Simulation summary

At the r2SCAN level, 1T-ZrTe2 shows a hyperbolic bandwidth of 0.07 eV, a chroma C* of 17, a lightness L* of 66, a color coordinate a* of 12, a b* (yellowness/blueness) of 13 and a smallest principal plasma frequency ħω_p of 1.46 eV.

According to r2SCAN, NbVInC in P-3m1 has a hyperbolic bandwidth of 0.00 eV, a chroma C* of 3, a lightness L* of 75, a color coordinate a* of 0.00, a b* (yellowness/blueness) of -3 and a smallest principal plasma frequency ħω_p of 1.20 eV.

According to r2SCAN+rVV10, In3Te2Se2 in C2/m has a hyperbolic bandwidth of 0.03 eV, a chroma C* of 11, a lightness L* of 64, a color coordinate a* of 3, a b* (yellowness/blueness) of -11 and a smallest principal plasma frequency ħω_p of 2.53 eV.

At the r2SCAN level, filled beta-Mn-type Mo3Pd2N shows a hyperbolic bandwidth of 0.00 eV, a chroma C* of 1, a lightness L* of 84.6, a color coordinate a* of 1, a b* (yellowness/blueness) of 1 and a smallest principal plasma frequency ħω_p of 1.48 eV.

At the r2SCAN level, HfTiZnN in P63mc shows a hyperbolic bandwidth of 0.00 eV, a chroma C* of 2, a lightness L* of 76.6, a color coordinate a* of 2, a b* (yellowness/blueness) of -1 and a smallest principal plasma frequency ħω_p of 2.60 eV.

At the r2SCAN level, MgPd2Si in Fm-3m shows a hyperbolic bandwidth of 0.00 eV, a chroma C* of 40, a lightness L* of 68, a color coordinate a* of 29, a b* (yellowness/blueness) of 27 and a smallest principal plasma frequency ħω_p of 7.49 eV.

According to r2SCAN, In11Se16 in P-4m2 has a hyperbolic bandwidth of 0.00 eV, a chroma C* of 5, a lightness L* of 59, a color coordinate a* of 0.00, a b* (yellowness/blueness) of -5 and a smallest principal plasma frequency ħω_p of 1.63 eV.

At the r2SCAN level, CaHg2Bi in I4/mmm shows a hyperbolic bandwidth of 0.00 eV, a chroma C* of 2, a lightness L* of 85, a color coordinate a* of -1, a b* (yellowness/blueness) of 1 and a smallest principal plasma frequency ħω_p of 5.05 eV.

According to r2SCAN+rVV10, Sc3Ga4 in Immm has a hyperbolic bandwidth of 0.00 eV, a chroma C* of 3, a lightness L* of 75, a color coordinate a* of 2, a b* (yellowness/blueness) of 3 and a smallest principal plasma frequency ħω_p of 2.03 eV.

According to r2SCAN, FeRh4Si2 in R-3m has a hyperbolic bandwidth of 0.00 eV, a chroma C* of 6, a lightness L* of 79, a color coordinate a* of -2, a b* (yellowness/blueness) of 5 and a smallest principal plasma frequency ħω_p of 3.92 eV.

According to r2SCAN, Pd3S in Cmcm has a hyperbolic bandwidth of 0.00 eV, a chroma C* of 13, a lightness L* of 75, a color coordinate a* of 8, a b* (yellowness/blueness) of 10 and a smallest principal plasma frequency ħω_p of 2.24 eV.

At the r2SCAN level, SrMn3Al9 in C2/m shows a hyperbolic bandwidth of 0.00 eV, a chroma C* of 2, a lightness L* of 80.7, a color coordinate a* of -1, a b* (yellowness/blueness) of 2 and a smallest principal plasma frequency ħω_p of 2.50 eV.